Calculated properties

formula	space group	case	functional	remark	result
Si–Ge bond cleavage in Si(GeH3)2(OH)-GeH3 (a cluster model of SiGe) by aqueous F⁻ in the presence of NH4⁺	-	1 M pre-complexed etchant, +3 explicit H2O, associative route	PBE0-D3(BJ)/SMD//B3LYP-D4	this method missed its lab check	Gibbs energy of the reactant complex relative to the separated reactants (25 °C) 13.9 kJ/mol; Gibbs energy of the first intermediate relative to the separated reactants (adduct, 25 °C) 36.5 kJ/mol; Gibbs energy of the second transition state relative to the separated reactants (Si-Ge breaks, 25 °C) 50.0 kJ/mol; Gibbs energy of the second intermediate relative to the separated reactants (with the bond broken and a new group on the center, 25 °C) 41.4 kJ/mol; Gibbs energy of the third transition state relative to the separated reactants (H transfer, 25 °C) 41.5 kJ/mol; Gibbs energy of the product complex relative to the separated reactants (25 °C) -36.9 kJ/mol
wurtzite GaN with 8.33% of the anions replaced by P	-	no external stress, supercell composition Ga48P4N44	LDA	not checked against measurements	longitudinal sound speed along c at open circuit 7.95 km/s
amorphous ternary oxide containing indium and zinc in a mole ratio of 1 to 1	-	O atom (bonded to 1 In and 2 Zn; 2.98 Å from the defect) at an O vacancy (charge +2; the missing O was bonded to 2 In and 2 Zn; nearest metals In at 2.4 Å, In at 2.7 Å, Zn at 2.7 Å, Zn at 2.7 Å and Zn at 2.7 Å)	r²SCAN	such values missed their lab check; a learned potential made the glass	quadrupole coupling C_Q of ¹⁷O -3.93 MHz; field-gradient asymmetry η 0.88
4H-SiC	P63mc	Mg on Si's site next to interstitial F, 4H polytype, charge +1, spin 1, on the quasi-cubic site of Si, about Cs symmetry, nucleus: C with 3 Si at 1.83 to 1.85 Å and 1 Mg at 2.03 Å, 3.59 Å from the atom with the most spin	PBEsol on HSE06 geometries	-	isotropic ¹³C hyperfine coupling a 7.61 MHz; axial ¹³C hyperfine coupling b (A∥ = a + 2b) 11.2 MHz; net spin on the atom (in its Voronoi cell) 0.237 electrons